{"compound": "triclinic Rb3NI", "space_group": "P-1", "method": "r²SCAN+rVV10", "local magnetic moment on N [μB]": 0.20}
{"compound": "monoclinic C6H10BaNiO11", "space_group": "Cc", "method": "r²SCAN+U+rVV10", "local magnetic moment on Ni [μB]": 1.71}
{"compound": "tetragonal Ti2MnFe", "space_group": "P4/mmm", "method": "r²SCAN", "local magnetic moment on Ti [μB]": -0.50, "local magnetic moment on Mn [μB]": 1.26, "local magnetic moment on Fe [μB]": 0.84}
{"compound": "triclinic LiTiV2O6", "space_group": "P1", "method": "r²SCAN+U", "local magnetic moment on Ti [μB]": 0.05}
{"compound": "cubic Sc4FeGa12", "space_group": "Im-3m", "method": "r²SCAN", "local magnetic moment on Fe [μB]": 2.02}
{"compound": "cubic Cu6CoGeS8", "space_group": "F-43m", "method": "r²SCAN", "local magnetic moment on Cu [μB]": -0.05, "local magnetic moment on Co [μB]": 1.94}
{"compound": "tetragonal CsMnRhAs2", "space_group": "I-4m2", "method": "r²SCAN", "local magnetic moment on Cs [μB]": -0.03, "local magnetic moment on Mn [μB]": 3.11, "local magnetic moment on Rh [μB]": -0.49, "local magnetic moment on As [μB]": -0.18}
{"compound": "orthorhombic CuNi3Sn2S8", "space_group": "Imm2", "method": "r²SCAN", "local magnetic moment on Cu [μB]": -0.07}
{"compound": "Tl3Pu2ZrS6", "space_group": "C2/m", "method": "r²SCAN+rVV10", "local magnetic moment on Pu [μB]": 4.89, "local magnetic moment on Zr [μB]": 0.19}
{"compound": "CePdP", "space_group": "P63/mmc", "method": "r²SCAN", "local magnetic moment on Ce [μB]": 0.99, "local magnetic moment on Pd [μB]": -0.03}
{"compound": "rhombohedral La2CuPdO6", "space_group": "R-3", "method": "r²SCAN", "local magnetic moment on Cu [μB]": 0.68, "local magnetic moment on Pd [μB]": -0.08, "local magnetic moment on O [μB]": 0.07}
{"compound": "orthorhombic UTa3O10", "space_group": "Fddd", "method": "r²SCAN+U", "local magnetic moment on U [μB]": 0.78}
{"compound": "Fe3NiPt4", "space_group": "Pmma", "method": "r²SCAN", "local magnetic moment on Ni [μB]": 0.92}
{"compound": "orthorhombic BiCr2TiO8", "space_group": "Cmmm", "method": "r²SCAN+U", "local magnetic moment on Cr [μB]": 2.16, "local magnetic moment on Ti [μB]": 0.08}
{"compound": "tetragonal Ni4Pd4Pt", "space_group": "I4/mmm", "method": "r²SCAN", "local magnetic moment on Ni [μB]": 0.98, "local magnetic moment on Pd [μB]": 0.29, "local magnetic moment on Pt [μB]": 0.40}
{"compound": "rhombohedral Na3U3NpN8", "space_group": "R-3m", "method": "r²SCAN", "local magnetic moment on Np [μB]": -1.11}